{"formula": "sodium vanadium bromide Na₂VBr₄", "sg": "Cmmm", "xc": "r2SCAN+U+rVV10", "width of the fully spin-polarized energy window below the VBM [eV]": 1.70, "opposite-spin conduction band edge above the CBM [eV]": 0.74}
{"formula": "intermetallic YbTi₂Al₂₀", "sg": "Fd3̄m", "xc": "DFT-r2SCAN", "optical dielectric constant (real part, 633 nm)": -15, "imaginary dielectric function ε2(633 nm)": 34}
{"formula": "C₁₄H₂₀BClFeOSn", "sg": "P1̄", "xc": "r2SCAN+rVV10 shifted to the HSE06 gap", "static refractive index n(0)": 1.73, "ε_inf": 3.00, "real refractive index (589 nm)": 1.76, "long-wavelength birefringence": 0.083, "birefringence (λ = 589 nm)": 0.102, "Vd": 37}
{"formula": "calcium scandium chromium oxide Ca₂ScCrO₆", "sg": "P2₁/c", "xc": "DFT-HSE06", "theoretical minimum direct energy gap [eV]": 1.79}
{"formula": "magnesium iron chromium oxide Mg₃₀FeCrO₃₂", "sg": "Pmmm", "xc": "r2SCAN+U shifted to the HSE06 gap", "direct-transition absorption onset at α = 1 × 10⁴ cm⁻¹ [eV]": 3.63, "theoretical energy difference ΔE (absorption onset minus band gap) [eV]": 0.83, "direct-transition absorption onset at α = 10 × 10⁴ cm⁻¹ [eV]": 7.05, "589 nm absorption coefficient due to k-conserving transitions [per μm]": 0.00, "photovoltaic efficiency limit of a 0.5 μm film from direct optical transitions [%]": 0.9}
{"formula": "intermetallic MnRh₆Cu", "sg": "P4/mmm", "xc": "DFT-r2SCAN", "remark": "metallic, and in good metals electrons carry most of the heat", "B/G": 2.15, "longitudinal wave velocity [km/s]": 5.74, "shear wave velocity [km/s]": 3.08, "mean sound velocity vm [km/s]": 3.44, "θ_Debye [K]": 430, "κph,min [W/m·K]": 1.2}
{"formula": "Ir6In5B2", "sg": "P-62m", "case": "193Ir Mössbauer spectrum", "xc": "DFT-r2SCAN", "isomer shift (IS) at the Ir site relative to Ir metal [mm/s]": -0.44}
{"formula": "Cs₂CdPH", "sg": "P2₁/m", "xc": "r2SCAN+rVV10", "electron DOS effective mass [mₑ]": 1.4, "effective density of states at the conduction band edge at 300 K [per cm³]": 4.2e+19, "energy offset of the second conduction band from the first [eV]": 0.00, "hole effective mass mp* [mₑ]": 3.4, "effective hole mass for density of states calculations [mₑ]": 8.7, "300 K effective density of valence-band states NV [per cm³]": 6.4e+20}
{"formula": "RaSeS₂", "sg": "P4̄2₁m", "xc": "r2SCAN+rVV10", "electric field gradient Vzz at Ra [×10²¹ V/m²]": -2.31, "EFG asymmetry parameter η at the Ra site": 0.00, "electric field gradient Vzz at Se [×10²¹ V/m²]": -59.8, "EFG asymmetry parameter η at the Se site": 0.41, "electric field gradient Vzz at S [×10²¹ V/m²]": 24.4, "EFG asymmetry parameter η at the S site": 0.16}
{"formula": "K₂AgSbS₄", "sg": "Pnn2", "xc": "r2SCAN+rVV10", "electric field gradient Vzz at Sb [×10²¹ V/m²]": 1.97, "EFG asymmetry parameter η at the Sb site": 0.65, "modulus of the antimony nuclear quadrupole coupling e²Qq/h [MHz]": 25.9, "highest Sb NQR frequency [MHz]": 7.25}
{"formula": "MnTi2Te4", "sg": "C2/m", "xc": "DFT-r2SCAN", "mean atomic volume [A^3/atom]": 25.5}
{"formula": "FrAt2", "sg": "C2/m", "xc": "r2SCAN+rVV10", "electron occupation of the 6p subshell per astatine atom": 5.4, "astatine 6p band centre (filled states only, valence band top at zero) [eV]": -1.60}
{"formula": "Ag3SbI2Cl6", "sg": "C2/m", "xc": "r2SCAN+rVV10", "electric field gradient Vzz at Sb [×10²¹ V/m²]": 1.08, "EFG asymmetry parameter η at the Sb site": 0.46, "modulus of the antimony nuclear quadrupole coupling e²Qq/h [MHz]": 14.2, "highest Sb NQR frequency [MHz]": 4.11, "electric field gradient Vzz at I [×10²¹ V/m²]": 28.2, "EFG asymmetry parameter η at the I site": 0.65}
{"formula": "strontium silver aluminum fluoride Sr₇Ag₂Al₆F₃₄", "sg": "C2/m", "xc": "DFT-r2SCAN", "average Ag Bader charge [e]": 0.78, "average Sr Bader charge [e]": 1.76, "average Al Bader charge [e]": 2.64, "average F Bader charge [e]": -0.87}
{"formula": "Sc3Ru4In", "sg": "R-3m", "xc": "DFT-r2SCAN", "absorptive part of the interband relative permittivity at 3 eV": 15, "absorptive part of the interband relative permittivity at 5 eV": 13}
{"formula": "intermetallic La₂Mg₃Rh₂", "sg": "C2/m", "xc": "DFT-r2SCAN", "hyperbolic bandwidth [eV]": 0.00, "mean imaginary part of the interband dielectric function from 800 to 2500 nm": 36}
{"formula": "cesium samarium erbium sulfide Cs₃SmEr₂S₆", "sg": "C2/m", "xc": "r2SCAN+rVV10", "average Cs Bader charge [e]": 0.79, "average Sm Bader charge [e]": 1.96, "average Er Bader charge [e]": 1.98, "average S Bader charge [e]": -1.38}
{"formula": "La6AgSn", "sg": "I4/mmm", "xc": "DFT-r2SCAN", "lightness (L*)": 84, "a*": 0.00, "b* coordinate in CIELAB colour space": 4, "chroma (C*ab)": 4}
{"formula": "CeHf7O16", "sg": "P-1", "xc": "DFT-r2SCAN", "electron occupation of the 5d subshell per cerium atom": 1.4, "cerium 5d band centre (filled states only, valence band top at zero) [eV]": -3.18, "electron occupation of the 4f subshell per cerium atom": 0.9, "cerium 4f band centre (filled states only, valence band top at zero) [eV]": -1.49, "electron occupation of the 5d subshell per hafnium atom": 1.6, "hafnium 5d band centre (filled states only, valence band top at zero) [eV]": -3.28}
{"formula": "Rb3TlCr2O8", "sg": "P-3m1", "xc": "DFT-r2SCAN", "r²SCAN bandgap excluding SOC [eV]": 2.82}
{"formula": "intermetallic FeCo₂Ir", "sg": "P4/mmm", "xc": "DFT-r2SCAN", "elastic constant C11 [GPa]": 410, "elastic constant C12 [GPa]": 81.1, "elastic constant C13 [GPa]": 194, "elastic constant C33 [GPa]": 293, "elastic constant C44 [GPa]": 156, "elastic constant C66 [GPa]": 21.4}
{"formula": "barium calcium rhodium oxide Ba₃CaRh₂O₉", "sg": "C2/c", "xc": "DFT-r2SCAN", "density of states at the Fermi level [per eV per atom]": 0.32}
{"formula": "indium gallium chromium sulfide InGa₂CrS₆", "sg": "C2/c", "xc": "DFT-r2SCAN", "energy above the hull (EAH) [meV atom⁻¹]": 48, "crystal binding energy relative to isolated atoms [eV/atom]": 3.75, "calculated density [g cm⁻³]": 4.07}
{"formula": "Ni2Fe3Cr(PO4)6", "sg": "R3", "xc": "r2SCAN+U", "elastic constant C11 [GPa]": 248, "elastic constant C12 [GPa]": 117, "elastic constant C13 [GPa]": 90.1, "elastic constant C33 [GPa]": 207, "elastic constant C44 [GPa]": 52.5, "elastic constant C14 [GPa]": 0.7}